- fluorite-type SnO2 (space group Fm-3m): LDA (remark: doubtful: it includes the strain energy of another functional's geometry) relative energy vs. the Pnma polymorph 85.93 meV atom⁻¹
- SrCd$_{2}$Bi$_{2}$ (space group P$\bar{3}$m1): PBEsol heat of formation -0.38 eV/atom
- Sc3AlN4 (space group Pm-3m), at 5 GPa: PBEsol V/N 10.3 A^3/atom
- MgSn$_{3}$S$_{2}$Se$_{2}$ (space group R$\bar{3}$m): PBEsol heat of formation -0.65 eV/atom